Calculated properties

Calculations on SnVSe4 (P2/m) (same cell size and shape as VSnS4) with DFT (LDA) yield an electronic DOS in a window of about ±0.2 eV centered on the Fermi energy of 0.541 states/eV per atom, a spin polarization near EF of 9.71 % and a largest local spin magnetic moment μ_spin of 0.212 Bohr magnetons.

With DFT-PBEsol, we obtain for C54 TiGe2 (Fddd) (-0.75% uniaxial strain along [010]) an electronic DOS in a window of about ±0.2 eV centered on the Fermi energy of 0.356 states/eV per atom, a strain-induced change in total energy of 0.805 meV per atom and a uniaxial stress σ (positive in tension) of -2.018 GPa.

Calculations on WVN2Se2 (P4/mmm) with DFT-r2SCAN yield an electronic DOS in a window of about ±0.2 eV centered on the Fermi energy of 0.423 states/eV per atom, a spin polarization near EF of 10.39 % and a largest local spin magnetic moment μ_spin of 1.398 Bohr magnetons.

Calculations on Sn4C3Ge (P3m1) (uniaxially strained by +1% along [1-100]) with DFT (LDA) yield an electronic DOS in a window of about ±0.2 eV centered on the Fermi energy of 0.208 states/eV per atom.